Task: estimate the HSE06 ΔSCF on r²SCAN geometries result for an In atom (with a share of the trapped electrons; neighbours O at 2.03, 2.14, 2.29 and 2.37 Å; nearest metal In at 2.76 Å; 2.09 Å from the defect) at an O vacancy (charge 0; the missing O was bonded to 2 In and 2 Zn; nearest metals In at 2.1 Å, In at 2.1 Å, Zn at 2.5 Å, Zn at 2.6 Å and Ga at 3.7 Å) in amorphous InGaZnO4 of low density (5.24 g/cm³) (remark: not checked against measurements; a learned potential made the glass; includes a lasting rearrangement of the glass).
Answer: In 3d chemical shift in binding energy, referenced to the average of all In sites in the defect-free film 0.30 eV

Q: What does r²SCAN ΔSCF give for an In atom (neighbours O at 2.12, 2.15, 2.30, 2.33, 2.39 and 2.54 Å; H at 1.84 Å; nearest metal In at 3.14 Å; 1.84 Å from the defect) at an O vacancy holding two H (charge 0; as two H on metals; the missing O was bonded to 4 In; nearest metals In at 2.0 Å, In at 2.2 Å, In at 2.3 Å, In at 2.6 Å and In at 3.7 Å) in a-In2O3 (remark: not checked against measurements; a learned potential made the glass)?
A: The In 3d chemical shift in binding energy, referenced to the average of all In sites in the defect-free film is 0.26 eV.

Q: What does r²SCAN ΔSCF give for an In atom (neighbours O at 2.05, 2.07, 2.07 and 2.10 Å; nearest metal Ga at 2.98 Å; 2.12 Å from the defect) at an O vacancy (charge +2; the missing O was bonded to 4 In; nearest metals In at 2.1 Å, In at 2.2 Å, In at 2.6 Å, In at 2.9 Å and In at 3.5 Å) in amorphous In-Ga-Zn oxide (In:Ga:Zn = 2:1:1) (remark: not checked against measurements; a learned potential made the glass; without the cell's charged background, about 0.2 eV higher per unit of positive charge)?
A: The In 3d chemical shift in binding energy, referenced to the average of all In sites in the defect-free film is 0.25 eV.

Task: estimate the HSE06 ΔSCF on r²SCAN geometries result for an In atom (neighbours O at 2.04, 2.11, 2.14, 2.14 and 2.33 Å; nearest metal Ga at 2.90 Å) in amorphous In-Ga-Zn-O (In:Ga:Zn = 2:2:1) (defect-free, quenched sample 6) (remark: not checked against measurements; a learned potential made the glass).
Answer: In 3d chemical shift in binding energy, referenced to the average of all In sites in the defect-free film -0.01 eV

Task: estimate the LAK ΔSCF on r²SCAN geometries result for an In atom (neighbours O at 2.06, 2.11, 2.17, 2.20 and 2.29 Å; nearest metal In at 3.18 Å) in amorphous In-Ga-Zn-O (In:Ga:Zn = 4:2:3) (defect-free, quenched sample 5) (remark: not checked against measurements; a learned potential made the glass).
Answer: In 3d chemical shift in binding energy, referenced to the average of all In sites in the defect-free film 0.13 eV

Task: estimate the LAK ΔSCF on r²SCAN geometries result for an In atom (with a share of the trapped electrons; neighbours O at 2.12, 2.14, 2.20 and 2.63 Å; nearest metal In at 2.69 Å; 2.9 Å from the defect) at interstitial H (charge -1; as a hydroxyl; nearest metals In at 2.4 Å, In at 2.4 Å, In at 2.5 Å, In at 2.9 Å and Ga at 3.0 Å) in amorphous In-Ga-Zn oxide (In:Ga:Zn = 4:1:1) (remark: not checked against measurements; a learned potential made the glass; metals trap two of the electrons, and in HSE06 such forms are almost never as stable as charge +1; includes a lasting rearrangement of the glass; without the cell's charged background, about 0.2 eV higher per unit of positive charge).
Answer: In 3d chemical shift in binding energy, referenced to the average of all In sites in the defect-free film 0.18 eV

Q: What does r²SCAN ΔSCF give for the nearest metal to an H on metal at interstitial H (charge -1) in In-Ga-O in the amorphous phase (In:Ga at. ratio 1:1) (remark: not checked against measurements; a learned potential made the glass; without the cell's charged background, about 0.2 eV higher per unit of positive charge; some sites include a lasting rearrangement of the glass; most sites probably have a lower form)?
A: The lowest In 3d chemical shift from the mean indium binding energy in the defect-free film (6 sites where the atom is indium) is -0.77 eV and the shift in In 3d core-electron binding energy (ΔCEBE) from the In average of the film without defects, maximum of 6 indium sites is 0.15 eV.

Task: estimate the r²SCAN ΔSCF result for an In atom (with a share of the trapped electrons; neighbours O at 2.19, 2.19, 2.20 and 2.37 Å; nearest metal In at 2.85 Å; 2.05 Å from the defect) at an O vacancy (charge 0; the missing O was bonded to 4 In; nearest metals In at 1.9 Å, In at 2.0 Å, In at 2.6 Å, In at 2.6 Å and In at 3.6 Å) in amorphous In-Ga-Zn oxide (In:Ga:Zn = 3:1:1) (remark: not checked against measurements; a learned potential made the glass).
Answer: In 3d chemical shift in binding energy, referenced to the average of all In sites in the defect-free film -0.04 eV